Calculated properties

We ran DFT (r2SCAN) on a (10-13) slab of Zr3Hf2N4 [P-3m1] and found that its work function is 2.83 eV.
When tantalum tetratelluride (TaTe4) [P4/mcc] is calculated with r2SCAN+rVV10, the B_0 is 43 GPa.
When gadolinium orthovanadate (GdVO4) [I41/amd] is calculated with DFT (r2SCAN), the shear modulus μ is 49 GPa and the Young's modulus E is 130 GPa.
We ran r2SCAN+rVV10 on dicesium telluride (Cs2Te) [Pnma] and found that its magnetization M is 0.00 μB/atom.
When Sm2Fe15Co2 [Cm] is calculated with DFT (r2SCAN) (remark: 4f moments left out), the largest atom-resolved magnetic moment is 2.94 Bohr magnetons, the μ_0M_s is 1.85 T, the magnitude of the spin polarization at the Fermi level is 46 % and the energy change from FM to the most stable non-FM ordering is 60 meV per magnetic atom.
When PbAu3Pd6 [P21/m] is calculated with DFT (r2SCAN), the density is 14.43 g/cm³, the formation energy with respect to competing phases is 35 meV/atom, the E_coh is 3.93 eV/atom and the DOS at E_F is 0.39 per eV per atom.
When a (010) slab of Ag2GeTe2Se [Imm2] is calculated with r2SCAN+rVV10, the surface energy γ is 0.30 J/m2.
We ran r2SCAN+rVV10 on La8P4S3 [C2/m] and found that its density is 5.25 g/cm³, its formation energy with respect to competing phases is 34 meV/atom, its E_coh is 5.79 eV/atom and its DOS at E_F is 0.51 per eV per atom.
We ran r2SCAN, by a search for non-collinear orders on Ga4Co2Mn [P4/mmm] and found that its total magnetic moment allowing for noncollinear order is 0.00 μB per formula unit.
We ran r2SCAN+rVV10, without spin-orbit coupling, averaged at 300 K, over all directions on ordered InTe0.5S2.5 [P1] and found that its mean hole effective mass m_h* is 2.95 m_0.
We ran DFT (r2SCAN) on the (01-12) surface of BaPb(BO3)2 [R-3] and found that its surface energy γ is 0.66 J/m2.
We ran hybrid DFT (HSE06) on KLuTe2 [R-3m] and found that its calculated E_g is 2.00 eV.
We ran DFT (r2SCAN) on SnPb3O8 [P3221] and found that its formation energy from the elements is -0.84 eV/atom.
When Pb3SrO4 [P-62c] is calculated with DFT (r2SCAN), the magnetization M is 0.00 μB/atom.
We ran DFT (r2SCAN) on a (100) slab of V5GeSi2 [Fmmm] and found that its r2SCAN-calculated energy of nondissociative adsorption of H2 is -0.33 eV.
When the (0001) surface of KSbO3 [R-3] is calculated with the study of adsorption in HSE06+D4 (starting from r2SCAN's structures), the E_ads of OH (HSE06+D4) is 2.32 eV.